Simulation summary

Compound & Symmetry & Method & Remark & Excess enthalpy over a mechanical mixture of Amm2 RhCo3Ni2 and Amm2 RhRu3Ni2 [meV/atom] \\
\hline
Rh2Co5RuNi4 & Cm & r²SCAN+rVV10 & doubtful: it includes the strain energy of another functional's geometry & 10.35 \\